According to SCAN0, BiCuBaTe3 [P2_1/m] has a calculated bandgap of 1.98 eV.
At the vdW-DF2 level, Ca2SF2 [P-3m1] (+4.5% shear strain between [0001] and [1-100]) shows a strain-induced change in total energy of 5.239 meV atom⁻¹ and a σ_shear of 2.027 GPa.
According to r2SCAN, GaAl4NPAs3 [Cm] (remark: doubtful) has a direction-averaged hole mass m_h (harmonic mean) of 0.443 mₑ.
At the r²SCAN+D3(BJ)-ATM level, Sr4PBiO [I4mm] (remark: without LO-TO splitting) shows a maximum zone-center phonon frequency (no LO-TO splitting) of 330 cm-1.
At the HSE06 level, stannite Cu2ZnGeS4 [I-42m] shows a cell volume per atom of 18.9 Å³ per atom.
At the PBEsol level, Mg2Hg2ZnS5 [R3m] (-2.25% biaxial strain in the (11-20) plane) shows a lowest optical-branch frequency at the BZ center (negative for an imaginary mode) of 18.87 cm-1.
According to HSE06, Hg2PbZnSeTe3 [Pmm2] has a lowest optical-branch frequency at the BZ center (negative for an imaginary mode) of -32.26 cm-1.
At the HSE06 level, In2HgSeTe3 [P1] shows a lowest optical-branch frequency at the BZ center (negative for an imaginary mode) of 38.60 cm-1.
According to PBEsol, AlGa2Rh3 [P4/mmm] has a formation energy per atom of -0.84 eV/atom.
At the PBEsol level, Pt2SeS [Fmmm] (-2.25% uniaxial strain along [100], other dimensions held) (remark: without LO-TO splitting) shows a maximum zone-center phonon frequency (no LO-TO splitting) of 412 cm-1.
According to PET-MAD-S 1.6 (machine-learned potential), Zn3HgSe3Te [P3m1] has a formation energy per atom of -0.61 eV/atom.
According to MS1, BeCa3N2O [P4/mmm] has a CBM effective mass of 0.37 mₑ.